Crystal	Symmetry	Method	Calculated band-gap energy [eV]
Pt3Si8Ti5	Pm, No. 6	PBEsol	0.0